According to DFT (PBE), a sheet of SnGeO2 (+2.4% uniaxial strain along the shortest lattice vector, other dimensions fixed) (remark: doubtful) has a minimum first-shell distance around Ge of 1.939 Å.
At the DFT (PBEsol) level, GeSiN2O in P21 shows a minimum first-shell distance around Ge of 1.765 Å and a maximum distance from Ge to its first-shell neighbors of 1.838 Å.
At the DFT (PBEsol) level, the gold copper germanide AuCu3Ge4 in P2/m shows a minimum first-shell distance around Ge of 2.445 Å and a maximum distance from Ge to its first-shell neighbors of 2.655 Å.
According to r2SCAN meta-GGA, Li4Cd2SnGeS8 in Pm has a minimum first-shell distance around Ge of 2.220 Å and a maximum distance from Ge to its first-shell neighbors of 2.232 Å.
At the DFT-LDA level, Ge2STe in Cm shows a minimum first-shell distance around Ge of 2.489 Å and a maximum distance from Ge to its first-shell neighbors of 3.084 Å.
At the DFT (PBEsol) level, the cobalt palladium nickel germanide CoPdNi2Ge4 in Pm shows a minimum first-shell distance around Ge of 2.277 Å and a maximum distance from Ge to its first-shell neighbors of 2.767 Å.
According to DFT (PBE), PtPdGeSi in P21/m has a minimum first-shell distance around Ge of 2.549 Å and a maximum distance from Ge to its first-shell neighbors of 2.965 Å.
According to DFT (PBE), RuNiGeSi in P21/m has a minimum first-shell distance around Ge of 2.438 Å and a maximum distance from Ge to its first-shell neighbors of 3.096 Å.
According to rev-vdW-DF2, Ge4SSe2Te in Pm has a minimum first-shell distance around Ge of 2.408 Å and a maximum distance from Ge to its first-shell neighbors of 2.835 Å.
At the DFT (PBE) level, germanium dioxide in C2/c shows a minimum first-shell distance around Ge of 1.735 Å and a maximum distance from Ge to its first-shell neighbors of 1.770 Å.
At the DFT (PBE) level, GeSi2N4 in P21/m shows a minimum first-shell distance around Ge of 1.839 Å and a maximum distance from Ge to its first-shell neighbors of 1.873 Å.
At the DFT (PBEsol) level, Mo2Ti2Si3Ge in Pm shows a minimum first-shell distance around Ge of 2.594 Å and a maximum distance from Ge to its first-shell neighbors of 3.037 Å.
At the DFT-LDA level, Sn2HfGeSi2N8 in Pm shows a minimum first-shell distance around Ge of 1.808 Å and a maximum distance from Ge to its first-shell neighbors of 1.909 Å.
At the DFT (PBEsol) level, Pt8GeSi7 in Pm shows a minimum first-shell distance around Ge of 2.489 Å and a maximum distance from Ge to its first-shell neighbors of 2.889 Å.
According to DFT (PBE), Ge3SiO8 in P2/m has a minimum first-shell distance around Ge of 1.875 Å and a maximum distance from Ge to its first-shell neighbors of 1.959 Å.
According to DFT (PBEsol), GeSi2 in C2/m has a minimum first-shell distance around Ge of 2.393 Å and a maximum distance from Ge to its first-shell neighbors of 2.431 Å.